Ni7Al in Fm-3m
functional: DFT-r2SCAN
interband contribution to ε2 at 3 eV: 11
interband contribution to ε2 at 5 eV: 6.3

orthorhombic InZnNb6 in Cmmm
functional: DFT-r2SCAN
interband contribution to ε2 at 3 eV: 21
interband contribution to ε2 at 5 eV: 8.5

monoclinic Ga6Rh in C2/c
functional: DFT-r2SCAN
interband contribution to ε2 at 0.5 eV: 114
interband contribution to ε2 at 0.75 eV: 76
interband contribution to ε2 at 1 eV: 55
interband contribution to ε2 at 1.25 eV: 50
interband contribution to ε2 at 1.5 eV: 45
interband contribution to ε2 at 2 eV: 35

hexagonal Al12Ni7Y2 in P-6
functional: DFT-r2SCAN
interband contribution to ε2 at 0.5 eV: 71
interband contribution to ε2 at 0.75 eV: 52
interband contribution to ε2 at 1 eV: 38
interband contribution to ε2 at 1.25 eV: 24
interband contribution to ε2 at 1.5 eV: 24
interband contribution to ε2 at 2 eV: 19

orthorhombic Pd2Ti in Immm
functional: DFT-r2SCAN
interband contribution to ε2 at 0.5 eV: 28
interband contribution to ε2 at 0.75 eV: 33
interband contribution to ε2 at 1 eV: 24
interband contribution to ε2 at 1.25 eV: 14
interband contribution to ε2 at 1.5 eV: 12
interband contribution to ε2 at 2 eV: 18

orthorhombic SnInAgSc in Pmmm
functional: DFT-r2SCAN
interband contribution to ε2 at 0.5 eV: 23
interband contribution to ε2 at 0.75 eV: 28
interband contribution to ε2 at 1 eV: 32
interband contribution to ε2 at 1.25 eV: 33
interband contribution to ε2 at 1.5 eV: 36
interband contribution to ε2 at 2 eV: 25

tetragonal ordered MgIn4.5Ga0.5 in P4/mmm
functional: DFT-r2SCAN
interband contribution to ε2 at 3 eV: 4.1
interband contribution to ε2 at 5 eV: 0.93

Zr6CN3 in R3
functional: DFT-r2SCAN
interband contribution to ε2 at 3 eV: 11
interband contribution to ε2 at 5 eV: 9.3

monoclinic ZnAu8Cu2 in C2/m
functional: DFT-r2SCAN
interband contribution to ε2 at 3 eV: 7.4
interband contribution to ε2 at 5 eV: 4.7

monoclinic BiSnInAu2 in C2/m
functional: r2SCAN+rVV10
interband contribution to ε2 at 3 eV: 11
interband contribution to ε2 at 5 eV: 4.2

rhombohedral Au4Y3La in R-3m
functional: DFT-r2SCAN
interband contribution to ε2 at 3 eV: 4.9
interband contribution to ε2 at 5 eV: 7.3

rhombohedral SnPdRu2Sc4 in R-3m
functional: DFT-r2SCAN
interband contribution to ε2 at 0.5 eV: 77
interband contribution to ε2 at 0.75 eV: 61
interband contribution to ε2 at 1 eV: 42
interband contribution to ε2 at 1.25 eV: 19
interband contribution to ε2 at 1.5 eV: 14
interband contribution to ε2 at 2 eV: 11

tetragonal SnTaRu2 in I4/mmm
functional: DFT-r2SCAN
interband contribution to ε2 at 3 eV: 34
interband contribution to ε2 at 5 eV: 12

monoclinic SnAg2YS4 in P2/m
functional: DFT-r2SCAN
interband contribution to ε2 at 0.5 eV: 0.00
interband contribution to ε2 at 0.75 eV: 0.01
interband contribution to ε2 at 1 eV: 0.63
interband contribution to ε2 at 1.25 eV: 1.4
interband contribution to ε2 at 1.5 eV: 1.8
interband contribution to ε2 at 2 eV: 7.5

orthorhombic Ni7Ca2P4 in Pmn21
functional: DFT-r2SCAN
interband contribution to ε2 at 3 eV: 8.8
interband contribution to ε2 at 5 eV: 6.3

tetragonal ZnAu2Sc in P4/mmm
functional: DFT-r2SCAN
interband contribution to ε2 at 0.5 eV: 38
interband contribution to ε2 at 0.75 eV: 44
interband contribution to ε2 at 1 eV: 43
interband contribution to ε2 at 1.25 eV: 28
interband contribution to ε2 at 1.5 eV: 16
interband contribution to ε2 at 2 eV: 10